r2SCAN predicts that a nanosheet of InSbTe3 (uniaxial strain of +2% parallel to the shortest primitive vector) (remark: doubtful) has an electron affinity of 4.63 eV.
HSE06 gives a nanosheet of GeSSe (at the lattice parameters of SnSSe) an electron affinity of 5.70 eV.
PBE+D3(BJ) predicts that a sheet of BiInSb2Te6 (+1.2% biaxial strain in its plane) (remark: doubtful) has an electron affinity of 4.56 eV.
r2SCAN gives a nanosheet of GaS (gallium(II) sulfide) an electron affinity of 3.70 eV.
HSEsol gives a nanosheet of WCu2S2Se2 (both in-plane lattice constants changed by +0.8%) (remark: doubtful) an electron affinity of 4.14 eV.
PBEsol gives a sheet of In2GaAlSe6 (+3% biaxial strain in its plane) an electron affinity of 4.54 eV.
HSE06@PBE gives a nanosheet of AsP (both in-plane lattice constants changed by +0.75%) an electron affinity of 3.59 eV.
PBE predicts that a nanosheet of TiSeTe (at the lattice parameters of ZrSeTe) has an electron affinity of 4.95 eV.
r2SCAN gives a nanosheet of Bi2S3 (bismuth sulfide) (both in-plane lattice constants changed by +1%) an electron affinity of 4.40 eV.
PW91 predicts that a sheet of CaH2O2 has an electron affinity of 1.27 eV.
HSE06@PBE predicts that a nanosheet of Sb2Se2Te (uniaxially strained in-plane by +2.25%, normal to a shortest lattice vector) has an electron affinity of 4.65 eV.
PBEsol predicts that a nanosheet of ordered PbS0.5Se0.5 (both in-plane lattice constants changed by +1%) (remark: doubtful) has an electron affinity of 3.15 eV.